DD-PBE0 on HSE06 geometries predicts that the Be_Si defect in 3C-SiC [No. 216] (3C polytype, charge -1, spin 1/2, about C3v symmetry, nucleus: Si with 4 C at 1.88 to 1.89 Å, 3.47 Å from the atom with the most spin, mean of 3 alike) (remark: the isotropic part lacks core polarization) has a ²⁹Si isotropic hyperfine coupling constant of 3.03 MHz and an axial component b of the ²⁹Si hyperfine tensor (A∥ = a + 2b) of -0.30 MHz. DD-PBE0 on HSE06 geometries gives Pt_Si-S_Si in diamond cubic Si [No. 227] (charge 0, spin 1, about C3v symmetry, nucleus: Si with 4 Si at 2.36 Å, 7.7 Å from the atom with the most spin, mean of 6 alike) (remark: the ground state is unsure; sensitive to the k-mesh; rough, as it's sensitive to the k-mesh; the isotropic part lacks core polarization) a ²⁹Si isotropic hyperfine coupling constant of -3.17 MHz and an axial component b of the ²⁹Si hyperfine tensor (A∥ = a + 2b) of -0.86 MHz.